Calculated properties

When CsPbSb (space group P63mc) is calculated with r2SCAN, the volume per atom is 43.8 Å³ per atom.
When intermetallic SrMgAg5 (space group I-4m2, #119) (-0.75% strain applied along the [001] axis) is calculated with PET-OMAD-S (machine-learned potential), the volume per atom is 19.8 Å³ per atom.